Task: estimate the r2SCAN result for Y2ZnPtO6 (P2_1/c, monoclinic).
Answer: r2SCAN gap without SOC 2.25 eV

Q: What does r2SCAN give for LaZn3Ge (Cmcm, orthorhombic) (remark: metallic, and in good metals electrons carry most of the heat)?
A: The electronic part of the thermal conductivity at 300 K derived from the electrical resistivity via the W–F law is 35 W/m·K, the B/G ratio is 1.69, the longitudinal acoustic velocity is 4.57 km/s, the speed of sound (transverse waves) is 2.63 km/s, the average speed of sound is 2.92 km/s, the T_D is 325 K and the minimal lattice thermal conductivity (k_min) is 0.76 W/m·K.

Q: What does r2SCAN give for Pr3GeO5(PO4) (P2_1/c, monoclinic) (remark: 4f levels left out)?
A: The energy above the convex hull is 0.0 meV/atom and the mass density is 5.70 g cm⁻³.

Task: estimate the r2SCAN result for Li3Tb2YS6 (C2/m, monoclinic).
Answer: m_e*[100] 0.45 m₀, electron mass parallel to the b-axis 0.45 m₀ and out-of-plane (⊥ ab) electron effective mass m* 0.55 m₀

Task: estimate the r2SCAN shifted to the HSE06 gap + spin-orbit coupling result for Li2LaNpO6 (R-3, rhombohedral).
Answer: refractive index at 589 nm (E ⊥ c) 2.14 and index of refraction for c-polarized light (589 nm) 2.12

Task: estimate the r2SCAN result for Zr2CrRh (P4/mmm).
Answer: shortest Zr–Rh bond length 2.83 Å and shortest Zr–Cr bond length 2.84 Å

Q: What does r2SCAN shifted to the HSE06 gap give for Al2GeO5 (Cmcm)?
A: The direct absorption onset at α = 1 μm⁻¹ is 6.34 eV, the computed offset of the absorption onset above the band gap is 0.32 eV, the direct absorption onset at α = 10 μm⁻¹ is 6.93 eV, the optical absorption coefficient for vertical transitions at a wavelength of 589 nm is 0.00 per μm and the ideal solar cell efficiency for a 0.5 μm thick absorber with direct absorption only is 0.0 %.

Q: What does r2SCAN+rVV10 give for As2S5 (C2/c)?
A: The electron density-of-states effective mass is 2.7 m₀, the effective density of states in the conduction band at 300 K is 1.1e+20 per cm³, the energy separation to the next conduction band is 0.00 eV, the effective hole mass is 1.2 m₀, the m_dh* is 3.3 m₀ and the 300 K effective density of valence-band states N_V is 1.5e+20 per cm³.

Task: estimate the r2SCAN result for Ta2NiPd6 (Fmmm).
Answer: average volume of tantalum atoms by Bader partitioning 12.8 Å³, average volume of nickel atoms by Bader partitioning 11.8 Å³ and average volume of palladium atoms by Bader partitioning 16.4 Å³

Task: estimate the r2SCAN result for Zr4AuGe (P4/mcc, tetragonal).
Answer: unscreened plasma frequency 2.93 eV, root-mean-square Fermi velocity 2.72 ×10⁵ m/s, figure of merit ρ_0λ 17.2 ×10⁻¹⁶ Ω m², smallest intraband plasma frequency 2.44 eV, Drude plasma energy (maximum over directions) 3.72 eV and best-axis ρλ 11.3 ×10⁻¹⁶ Ω m²

Task: estimate the r2SCAN result for Ca2Pd8As (Amm2, orthorhombic).
Answer: shortest Pd–As bond length 2.31 Å, closest Pd–Pd contact distance 2.65 Å and shortest Ca–Pd bond length 2.99 Å

Task: estimate the HSE06 result for C24H30O18P6Tb2 (P-1, triclinic) (remark: 4f levels left out).
Answer: computed minimum vertical gap between the valence and conduction bands 5.02 eV